With HSE06, we obtain for a defect pair of a Ge substitutional on Si and a C-site vacancy in 4H-SiC (on the hexagonal site of Si and the quasi-cubic site of C, net spin 1 μB at charge +1 and 0 μB at charge 0) (remark: such values missed their lab check) a photoluminescence linewidth at 0 K for recombination of a conduction-band electron with the defect in charge state +1 of 0.38 eV and an emission bandwidth at 0 K for hole capture by a center of charge 0 of 0.41 eV. With HISS, we obtain for a defect pair of a single vacancy and a single vacancy in cubic diamond (C) (net spin 1 μB at charge -1 and 0 μB at charge -2) (remark: the spin is unsure; may be a broken-symmetry spin state; such values missed their lab check) a photoluminescence linewidth at 0 K for recombination of a conduction-band electron with the defect in charge state -1 of 0.21 eV and an emission bandwidth at 0 K for hole capture by a center of charge -2 of 0.23 eV. Calculations on a defect pair of a substitutional In dopant and a substitutional Te dopant in Si (net spin 0 μB at charge +1 and 1 μB at charge 0) with DD-r2SCAN (remark: depends on the cell's size; such values missed their lab check) yield a photoluminescence linewidth at 0 K for recombination of a conduction-band electron with the defect in charge state +1 of 0.04 eV and an emission bandwidth at 0 K for hole capture by a center of charge 0 of 0.06 eV. With DD-r2SCAN, we obtain for C on Si's site next to Ge on Si's site in α-quartz SiO2 (space group P3221) (net spin 1 μB at charge -1 and 0 μB at charge -2) (remark: one charge is never the lowest (negative U); the same atoms are lower as another defect; such values missed their lab check) an emission bandwidth at 0 K for hole capture by a center of charge -2 of 0.63 eV. With DD-r2SCAN, we obtain for a Na substitutional on Al in AlN (net spin 2 μB at charge 0 and 1 μB at charge -1, in a metastable form at charge -1) (remark: such values missed their lab check) a photoluminescence linewidth at 0 K for recombination of a conduction-band electron with the defect in charge state 0 of 0.55 eV and an emission bandwidth at 0 K for hole capture by a center of charge -1 of 0.50 eV. Calculations on a Nb substitutional on Al in corundum (Al2O3) (net spin 1 μB at charge +1 and 2 μB at charge 0) with HSE06 (remark: such values missed their lab check) yield a photoluminescence linewidth at 0 K for recombination of a conduction-band electron with the defect in charge state +1 of 0.75 eV and an emission bandwidth at 0 K for hole capture by a center of charge 0 of 0.71 eV. Calculations on an Os substitutional on Ga in GaAs (net spin 1 μB at charge 0 and 2 μB at charge -1) with HSE06 (remark: the spin is unsure; such values missed their lab check) yield an emission bandwidth at 0 K for hole capture by a center of charge -1 of 0.12 eV. Calculations on N on O's site in HfZrO4 (space group Pc) (on the O site with 2 Hf + 2 Zr neighbours at a mean 2.19 Å, and after taking an electron on the O site with 2 Hf + 2 Zr neighbours at a mean 2.19 Å, net spin 0 μB at charge +5 and 1 μB at charge +4, in a metastable form at charge +4) with HISS (remark: it has rearranged away from the named sites; one charge is never the lowest (negative U); an unsure charge correction; a lower structure may be missing; the host also self-traps holes; such values missed their lab check) yield an emission bandwidth at 0 K for hole capture by a center of charge +4 of 0.49 eV. Calculations on a C substitutional on O in HfO2 (space group Pca2_1, No. 29) (on the O site with 4 Hf neighbours at a mean 2.18 Å, net spin 0 μB at charge +2 and 1 μB at charge +1, in a metastable form at charge +1) with DD-r2SCAN (remark: it has rearranged away from the named sites; such values missed their lab check) yield a photoluminescence linewidth at 0 K for recombination of a conduction-band electron with the defect in charge state +2 of 0.48 eV and an emission bandwidth at 0 K for hole capture by a center of charge +1 of 0.51 eV.